{"formula": "Pb7Se3Te4", "sg": "#166", "case": "R-3m order with 43% unlike pairs", "xc": "vdW-DF-C09", "remark": "doubtful: it includes the strain energy of another functional's geometry", "configurational energy (R3m ordering taken as zero) [meV atom⁻¹]": -0.377}
{"formula": "Rb3K2CuAsP", "sg": "#166", "case": "R-3m order with 100% unlike pairs", "xc": "HSE", "configurational energy (R3m ordering taken as zero) [meV atom⁻¹]": 0.010}